- aqueous-phase reaction of OH⁻ with Si(OH)3-SiH(SiH3)2 (Si cluster model) that breaks the Si-Si bond, 3 further explicit waters, etchant at 1 mol/L, associative path: ωB97M-V/SMD//B3LYP-D4 (remark: this method missed its lab check) electronic energy of the reactant complex relative to the separated reactants -98.7 kJ/mol, electronic energy of the first transition state relative to the separated reactants (Si-O forms and H transfer) -47.9 kJ/mol, electronic energy of the first intermediate relative to the separated reactants (adduct) -79.5 kJ/mol, electronic energy of the second transition state relative to the separated reactants (Si-Si breaks) -75.5 kJ/mol, electronic energy of the second intermediate relative to the separated reactants (with the bond broken and a new group on the center) -127.9 kJ/mol, electronic energy of the third transition state relative to the separated reactants (H transfer) -95.5 kJ/mol
- gas-phase dissociative electron attachment e⁻ + SiPhCl3 → SiCl3⁻ + Ph: CCSD(T)//ωB97X-D3(BJ) (remark: not checked against measurements) thermochemical threshold energy at 0 K 1.54 eV
- aluminium nitride (AlN), Zr-Zr pair (Zr_Al–Zr_Al), in its lowest form at each charge: DFT-r2SCAN (remark: the spin is unsure; its two charges lie on unlike sites or axes; not checked against measurements) transition level above valence band (+1/0) 3.45 eV, pressure coefficient of the transition level's height above the valence band (+1/0) -2 meV/GPa, pressure coefficient of the transition level's depth below the conduction band (+1/0) 44 meV/GPa
- hafnon (hafnium(IV) silicate), P-Y pair (P_Si–Y_Hf), charge +1, spin 1/2, about Cs symmetry, nucleus: Y with 8 O at 2.19 to 2.48 Å, part of the defect, 2.48 Å from the atom with the most spin: DFT-HSE06 (remark: the isotropic part lacks core polarization) isotropic ⁸⁹Y hyperfine coupling a 2.53 MHz, axial ⁸⁹Y hyperfine coupling b (A∥ = a + 2b) 0.04 MHz
- the reaction CH3N(CH3)CH2CH2NCH* → CH3N(CH3)CH2CH2N* + CH* on Al-terminated Ni2Al3(10-11): rev-vdW-DF2 (remark: this method missed its lab check) activation barrier from the adsorbed reactant 1.30 eV
- Zr2Al2O7 with an amorphous structure, reaction Zr-O + HBr → Zr-Br + H-O of one molecule with one Zr-O bond, at one 2.17 Å bond picked as typical, with the attacked Zr bonded to 8 O, and the leaving O to 1 Al and 2 Zr at angles of 97° and 112° to the bond: PBE0-D3(BJ) on r2SCAN+rVV10 geometries (remark: the same calculation in r2SCAN+rVV10 missed its lab check on reaction energies; a learned potential made the glass; other bonds change too; the search is unsure in glasses with a metal; the molecule splits at another bond first; the attacked bond doesn't fully break) reaction energy (from the free gas and the empty glass, negative if favourable) 2.07 eV
- ferroelectric lithium metaniobate, F interstitial (F_i): DFT-r2SCAN (remark: this charge state isn't settled) distance from the F atom to its nearest neighbour, Li (charge +7) 1.92 Å, distance from the F atom to its nearest neighbour, Li (charge +6) 1.90 Å, distance from the F atom to its nearest neighbour, Li (charge +4) 1.96 Å, distance from the F atom to its nearest neighbour, Li (charge -1) 1.87 Å, distance from the F atom to its nearest neighbour, Li (charge -2) 1.89 Å
- amorphous oxide of Ga and Zn in the atomic ratio 1:2, O atom (bonded to 1 Ga and 3 Zn; 3.91 Å from the defect) at an O vacancy (charge 0; the missing O was bonded to 3 Ga and 1 Zn; nearest metals Ga at 1.6 Å, Ga at 1.7 Å, Ga at 2.1 Å, Zn at 2.4 Å and Ga at 3.1 Å): LAK on r2SCAN geometries (remark: such values missed their lab check; a learned potential made the glass) quadrupole coupling C_Q of ¹⁷O 2.32 MHz
- NH3-aided Si-O hydrolysis step in the aqueous etching of borosilicate glass (cluster model Si(OH)3-OB(OH)2), 3 further explicit waters, etchant at 1 mol/L, associative path: r2SCAN-D4/SMD//B3LYP-D4 (remark: this method missed its lab check) Gibbs energy of the reactant complex relative to the separated reactants (25 °C) -3.0 kJ/mol, Gibbs energy of the first transition state relative to the separated reactants (Si-O forms and H transfer, 25 °C) 40.6 kJ/mol, Gibbs energy of the intermediate relative to the separated reactants (adduct, 25 °C) 21.0 kJ/mol, Gibbs energy of the second transition state relative to the separated reactants (Si-O breaks, 25 °C) 44.7 kJ/mol, Gibbs energy of the product complex relative to the separated reactants (25 °C) -0.1 kJ/mol
- Si2N2O (space group Cmc21), Al on Si's site next to Al on Si's site, charge -1, spin 1/2, about C1 symmetry, nucleus: O with 2 Si at 1.62 to 1.63 Å, 2.71 Å from the atom with the most spin: DD-PBE0 on HSE06 geometries isotropic ¹⁷O hyperfine coupling a -4.88 MHz, axial ¹⁷O hyperfine coupling b (A∥ = a + 2b) -4.42 MHz, quadrupole coupling eQVzz/h of ¹⁷O -5.31 MHz, net spin on the atom (in its Voronoi cell) 0.023 electrons
- reaction Rh(CH2CHCHCH2)(Cp)* → Rh(Cp)* + CH2CHCHCH2* on Rh(211) precovered with 7.9 NH per nm², 1.78 nm² cell: RPBE//rev-vdW-DF2 (remark: the reactant is unbound in this method, so this means little) activation barrier from the adsorbed reactant 2.05 eV
- elementary reaction WOF4* → WF4* + O* on Si-terminated WSi2(112) (tetragonal phase) at a preadsorbed Si coverage of 14.5 nm⁻², 1.24 nm² cell: harmonic transition-state theory on r2SCAN+rVV10//rev-vdW-DF2 (remark: the same calculation in rev-vdW-DF2 missed its lab check on clean surfaces' barriers; an adsorbed state may be short-lived; the search may have missed a lower arrangement of the layer; only an estimate, as no saddle converged; may be too fast, as any rise to the separated fragments isn't counted) log10 of the forward rate constant in s⁻¹ (200 °C) 8.7, log10 of the forward rate constant in s⁻¹ (300 °C) 9.2, log10 of the forward rate constant in s⁻¹ (400 °C) 9.6
- gaseous MoI4, name: molybdenum tetraiodide: binary-encounter-Bethe (BEB) theory on G0W0 levels//ωB97X-D3(BJ) (remark: not checked against measurements) peak total electron-impact ionization cross section 27.7 Å², electron energy at the peak of the ionization cross section 54 eV
- amorphous In-Zn oxide (In:Zn = 1:2), 84 O atoms, defect-free, quenched sample 7: r2SCAN with semicore states (remark: such values missed their lab check; a learned potential made the glass) mean size of the quadrupole coupling C_Q of ¹⁷O (over all) 2.46 MHz, mean size of the quadrupole coupling C_Q of ¹⁷O (over the 7 bonded to 3 metals) 4.13 MHz, mean size of the quadrupole coupling C_Q of ¹⁷O (over the 70 bonded to 4 metals) 2.33 MHz, mean size of the quadrupole coupling C_Q of ¹⁷O (over the 7 bonded to 5 metals) 2.09 MHz
- Al(acac)I2 adsorbed on Al/Cu-terminated η2-CuAl(001) (axes b < c < a), acac: acetylacetonate: optB88-vdW//rev-vdW-DF2 (remark: the same calculation in rev-vdW-DF2 missed its lab check; some starts fell apart, so it may be short-lived) adsorption energy (negative if bound) -2.60 eV, formation energy (against Al(s), CH4(g), H2O(g), HI(g) and H2(g)) -1.58 eV
- Mo(CH2CHCHCH2)(CH2CHCCH2)* → Mo(CH2CHCHCH2)* + CH2CHCCH2* on Mo(110) precovered with 8.0 O atoms/nm², 1.12 nm² cell: rev-vdW-DF2 (remark: this method puts whole depositions too far uphill; the layer rearranges into a higher form than its reference, and a lower one may exist) reaction energy (each species adsorbed separately) 0.04 eV
- AlAs (space group F-43m), in compression along [110], other stresses relaxed: DFT-PBEsol true compressive stress (at 0.8% compressive strain) 0.85 GPa, true compressive stress (at 2% compressive strain) 2.20 GPa, true compressive stress (at 4% compressive strain) 4.61 GPa, true compressive stress (at 6% compressive strain) 7.25 GPa, true compressive stress (at 8% compressive strain) 10.1 GPa, true compressive stress (at 10% compressive strain) 13.3 GPa
- bare bixbyite In2O3(111), recoil ejection of O from the surface, kick along the outward normal to the O atom, which has 4 O-In bonds to the surface and lies 1.36 Å below the highest atom, 1.78 nm² cell at 0 K, one trajectory after a recoil of 7.58 eV: r2SCAN molecular dynamics greatest force pulling the O back 3.95 eV/Å, rise of the O at the greatest force 1.78 Å, angle of its flight from the normal (as the O comes clear) 33 degrees, kinetic energy of its lateral motion (as the O comes clear) 0.18 eV, kinetic energy of the slab (as the O comes clear) 0.52 eV, largest displacement in the slab (as the O comes clear) 0.39 Å
- amorphous Ga2O3, Ga atom (neighbours O at 1.84, 1.84 and 1.86 Å; H at 1.56 Å; nearest metal Ga at 3.04 Å; 1.56 Å from the defect) at an O vacancy holding one H (charge 0; as H on metal; the missing O was bonded to 4 Ga; nearest metals Ga at 1.7 Å, Ga at 2.2 Å, Ga at 2.2 Å, Ga at 2.3 Å and Ga at 3.4 Å): DFT-r2SCAN (remark: a learned potential made the glass; this form is never the stable one in HSE06) net s spin on the atom (in its PAW sphere) 0.008 electrons, net p spin on the atom (in its PAW sphere) 0.011 electrons, net d spin on the atom (in its PAW sphere) 0.003 electrons
- reaction Si2H6* + Cl* → SiH3SiH2* + HCl* on Si-terminated CoSi2(111) precovered with 9.0 Cl per nm², 1.12 nm² cell: harmonic transition-state theory on rev-vdW-DF2 (remark: this method missed its lab check on clean surfaces' barriers; the surface itself rearranges; the layer rearranges into a higher form than its reference, and a lower one may exist; an adsorbed state may be short-lived; the barrier may be too high, as the path starts above the reactants' lowest state; may include a further rebuilding of the surface) log10 of the backward rate constant in s⁻¹ (300 °C, per site at unit coverages) -1.9
- 2×1 reconstruction of the clean Si(001) surface, reaction GeH3Cl(g) → GeH3* + Cl* (dissociative adsorption; the two halves go to facing atoms of two dimer rows) at whichever two nearby dimer atoms give the lowest path (bare Si and bare Si), 2.36 nm² cell: rev-vdW-DF2//r2SCAN+rVV10 (remark: r2SCAN+rVV10 missed its lab check on barriers; a state with two lone dangling bonds may have a lower, spin-polarized form; the saddle may be that of another motion) activation barrier (from the adsorbed state) 0.10 eV, overall barrier (largest rise from any state to a later one) 0.10 eV
- reaction SiBrI* → SiBr* + I* on Si-terminated ZrSi2(021) (axes c < a < b): harmonic transition-state theory on rev-vdW-DF2 (remark: this method missed its lab check on barriers) log10 of the forward rate constant in s⁻¹ (200 °C) 11.4, log10 of the forward rate constant in s⁻¹ (300 °C) 11.6, log10 of the forward rate constant in s⁻¹ (400 °C) 11.7, log10 of the backward rate constant in s⁻¹ (300 °C, per site at unit coverages) 2.5
- O vacancy near the interface of amorphous Al2O3 on monolayer MoS2, 6.2 Å into the amorphous Al2O3 from interface 1, at a site bonded to 3 Al: r2SCAN+rVV10 (remark: one site in one model; one charge is only metastable; the same calculation in HSE06 missed its lab check) transition level above valence band of monolayer MoS2 (+1/0) 2.24 eV
- amorphous oxide of Ga and Zn in the atomic ratio 5:1, Ga atom (bonded to 4 O and 1 H; to 4 O without the defect; 1.76 Å from the defect) at an O vacancy with one H 2.2 Å away (charge -1; as H on metal; the missing O was bonded to 2 Ga and 1 Zn; the metals nearest to the vacant site are Ga at 1.4 Å, Ga at 1.6 Å, Zn at 2.4 Å, Ga at 2.7 Å and Zn at 3.1 Å): DFT-r2SCAN (remark: not checked against measurements; a learned potential made the glass; metals trap two of the electrons; without the cell's charged background, about 0.2 eV higher per unit of positive charge; with the core hole its sign may differ) initial-state Ga 1s binding-energy shift (relative to its element's mean in the defect-free film) -0.17 eV, initial-state Ga 1s binding-energy shift (relative to the same atom without the defect) -0.04 eV